Calculated properties

InGaZnO4 (P2/m), Si migration by the interstitial mechanism, ordered crystalline, charge +4 by HSE06 hybrid DFT (remark: In r2SCAN a form with the displaced host atom further from the guest, or the host further rearranged, lies up to 0.4 eV below the lowest compact form) → migration energy (Em) parallel to [0 1 0] 1.93 eV